DFT results

formula; case; method; remark; κ_ph at T = 200 K [W/(m·K)]; κ_ph at T = 400 K [W/(m·K)]; κ_ph at T = 600 K [W/(m·K)]
zinc-blende silicon carbide; Gd at the Si position (Gd_Si), q = -1, defect density 1×10²⁰ cm⁻³, without phonon-carrier scattering; HSE06 (partly with r2SCAN force constants) + T-matrix and Boltzmann transport; "the same calculation in r2SCAN missed its lab check on dopants that give free carriers; the defect's scattering is probably a little low; from a small supercell, whose images affect the defect strongly"; 203; 147; 113
aluminum nitride; Ti at the Al position (Ti_Al), charge state +1, free-carrier scattering neglected, defect concentration 1 × 10²⁰ cm⁻³, directionally averaged; r2SCAN + T-matrix and Boltzmann transport; "this method missed its lab check on dopants that give free carriers; the defect's scattering is probably a little low"; 378; 164; 107
gallium arsenide; P at the As position (P_As), uncharged defects, concentration 1×10^20 cm^-3; HSE06 (partly with r2SCAN force constants) + T-matrix and Boltzmann transport; the same calculation in r2SCAN missed its lab check; 62.1; 29.8; 19.2